Calculated properties

At the DFT (r2SCAN) level, Si in Fd-3m, No. 227 ((111)[11-2] shear superimposed on a constant hydrostatic tensile stress of 2 GPa, other stress components relaxed, stress and strain relative to the hydrostatic state) shows an interatomic distance of the Si-Si neighbours stretched most by the load at 0% strain in shear of 2.373 Å, an interatomic distance of the Si-Si neighbours stretched most by the load at 1.4% strain in shear of 2.373 Å, an interatomic distance of the Si-Si neighbours stretched most by the load at 3.5% strain in shear of 2.374 Å, an interatomic distance of the Si-Si neighbours stretched most by the load at 7% strain in shear of 2.377 Å, an interatomic distance of the Si-Si neighbours stretched most by the load at 10.5% strain in shear of 2.383 Å and an interatomic distance of the Si-Si neighbours stretched most by the load at 14% strain in shear of 2.390 Å.
At the DFT (r2SCAN) level, WSi2 in I4/mmm, No. 139 (C11b, [100](001) shear, all other σ_ij = 0) (remark: past the first instability in r2SCAN) shows an interatomic distance of the Si-Si neighbours stretched most by the load at 24.5% strain in shear of 2.978 Å, an interatomic distance of the Si-Si neighbours stretched most by the load at 26.2% strain in shear of 3.078 Å and an interatomic distance of the Si-Si neighbours stretched most by the load at 28% strain in shear of 3.238 Å.
According to DFT (r2SCAN), CoSi2 in Fm-3m, No. 225 (C1 (fluorite) structure, balanced biaxial tensile strain in (100), out-of-plane lattice spacing relaxed) (remark: past the first instability in r2SCAN) has a Si–Si bond length (most elongated bond, biaxial strain ε = 14%) of 3.028 Å, a Si–Si bond length (most elongated bond, biaxial strain ε = 16%) of 3.081 Å, a Si–Si bond length (most elongated bond, biaxial strain ε = 18%) of 3.135 Å, a Si–Si bond length (most elongated bond, biaxial strain ε = 20%) of 3.188 Å, a Si–Si bond length (most elongated bond, biaxial strain ε = 22%) of 3.241 Å and a Si–Si bond length (most elongated bond, biaxial strain ε = 24%) of 3.294 Å.